formula & symmetry & theory & result \\
\hline
SnY₂Sb & Cmcm & r²SCAN+rVV10 & electric field gradient Vzz at Sn -16.0 ×10²¹ V/m²; (Vxx − Vyy)/Vzz at the Sn site 0.52; electric field gradient Vzz at Sb -4.08 ×10²¹ V/m²; (Vxx − Vyy)/Vzz at the Sb site 0.01; Sb NQCC (absolute value) 53.6 MHz; frequency of the uppermost Sb NQR line 16.1 MHz \\
NiCaGe₂Si & I4mm & DFT-r2SCAN & electric field gradient Vzz at Ca 1.08 ×10²¹ V/m²; (Vxx − Vyy)/Vzz at the Ca site 0.00; Ca NQCC (absolute value) 1.06 MHz; frequency of the uppermost Ca NQR line 0.228 MHz; electric field gradient Vzz at Ni -1.91 ×10²¹ V/m²; (Vxx − Vyy)/Vzz at the Ni site 0.00 \\
PdLiH₂F₈ & P-1 & r²SCAN+rVV10 & electric field gradient Vzz at Li -0.088 ×10²¹ V/m²; (Vxx − Vyy)/Vzz at the Li site 0.75; Li NQCC (absolute value) 0.085 MHz; frequency of the uppermost Li NQR line 0.047 MHz; electric field gradient Vzz at H 3.64 ×10²¹ V/m²; (Vxx − Vyy)/Vzz at the H site 0.01 \\
Ir₂Ta₂Mg & P4/mbm & DFT-r2SCAN & electric field gradient Vzz at Mg 0.75 ×10²¹ V/m²; (Vxx − Vyy)/Vzz at the Mg site 0.00; Mg NQCC (absolute value) 3.60 MHz; frequency of the uppermost Mg NQR line 1.08 MHz; electric field gradient Vzz at Ta 27.4 ×10²¹ V/m²; (Vxx − Vyy)/Vzz at the Ta site 0.22 \\
C₁₈H₈O₂S₂ & P2₁/c & r²SCAN+rVV10 & electric field gradient Vzz at O -16.7 ×10²¹ V/m²; (Vxx − Vyy)/Vzz at the O site 0.09; O NQCC (absolute value) 10.3 MHz; frequency of the uppermost O NQR line 3.10 MHz; electric field gradient Vzz at S 13.9 ×10²¹ V/m²; (Vxx − Vyy)/Vzz at the S site 0.04 \\
NiRb₃O₃ & C2/m & r²SCAN+U & electric field gradient Vzz at Ni -5.77 ×10²¹ V/m²; (Vxx − Vyy)/Vzz at the Ni site 0.36; Ni NQCC (absolute value) 22.6 MHz; frequency of the uppermost Ni NQR line 11.5 MHz \\
RuMn₂Ti₃Si₃ & Amm2 & DFT-r2SCAN & electric field gradient Vzz at Mn -1.95 ×10²¹ V/m²; (Vxx − Vyy)/Vzz at the Mn site 0.21; Mn NQCC (absolute value) 15.6 MHz; frequency of the uppermost Mn NQR line 4.63 MHz; electric field gradient Vzz at Ru 11.2 ×10²¹ V/m²; (Vxx − Vyy)/Vzz at the Ru site 0.17 \\
La3Co2(CN)2N & I4/mmm & DFT-r2SCAN & electric field gradient Vzz at Co -2.90 ×10²¹ V/m²; (Vxx − Vyy)/Vzz at the Co site 0.00; Co NQCC (absolute value) 29.5 MHz; frequency of the uppermost Co NQR line 6.32 MHz; electric field gradient Vzz at C -1.06 ×10²¹ V/m²; (Vxx − Vyy)/Vzz at the C site 0.00 \\
Na2In2Se3S & C2 & r²SCAN+rVV10 & electric field gradient Vzz at Na 1.03 ×10²¹ V/m²; (Vxx − Vyy)/Vzz at the Na site 0.32; Na NQCC (absolute value) 2.60 MHz; frequency of the uppermost Na NQR line 1.32 MHz; electric field gradient Vzz at In 6.29 ×10²¹ V/m²; (Vxx − Vyy)/Vzz at the In site 0.14 \\
La3RhPd2In3 & P-62m & DFT-r2SCAN & electric field gradient Vzz at Pd 14.3 ×10²¹ V/m²; (Vxx − Vyy)/Vzz at the Pd site 0.00; Pd NQCC (absolute value) 228 MHz; frequency of the uppermost Pd NQR line 68.3 MHz; electric field gradient Vzz at In -3.32 ×10²¹ V/m²; (Vxx − Vyy)/Vzz at the In site 0.84 \\
Co₅Mn & C2/m & DFT-r2SCAN & electric field gradient Vzz at Mn -0.74 ×10²¹ V/m²; (Vxx − Vyy)/Vzz at the Mn site 0.64; Mn NQCC (absolute value) 5.89 MHz; frequency of the uppermost Mn NQR line 1.65 MHz \\
ZrHTeBr & R3m & r²SCAN+rVV10 & electric field gradient Vzz at Zr 1.66 ×10²¹ V/m²; (Vxx − Vyy)/Vzz at the Zr site 0.00; Zr NQCC (absolute value) 7.08 MHz; frequency of the uppermost Zr NQR line 2.13 MHz; electric field gradient Vzz at H -0.53 ×10²¹ V/m²; (Vxx − Vyy)/Vzz at the H site 0.00 \\
MgPo(BO3)2 & R-3 & DFT-r2SCAN & electric field gradient Vzz at Mg -0.41 ×10²¹ V/m²; (Vxx − Vyy)/Vzz at the Mg site 0.00; Mg NQCC (absolute value) 1.96 MHz; frequency of the uppermost Mg NQR line 0.587 MHz; electric field gradient Vzz at B 2.72 ×10²¹ V/m²; (Vxx − Vyy)/Vzz at the B site 0.00 \\
ZnHgCs₂F₆ & Fm-3m & DFT-r2SCAN & electric field gradient Vzz at Cs 0.00 ×10²¹ V/m²; electric field gradient Vzz at Hg 0.00 ×10²¹ V/m²; electric field gradient Vzz at Zn 0.00 ×10²¹ V/m²; electric field gradient Vzz at F 11.5 ×10²¹ V/m²; (Vxx − Vyy)/Vzz at the F site 0.00 \\
Ag₅Te₄ & I4/m & DFT-r2SCAN & electric field gradient Vzz at Te -22.4 ×10²¹ V/m²; (Vxx − Vyy)/Vzz at the Te site 0.90 \\
Zn₃Au₆Ag₂ & C2/m & DFT-r2SCAN & electric field gradient Vzz at Ag -2.66 ×10²¹ V/m²; (Vxx − Vyy)/Vzz at the Ag site 0.60 \\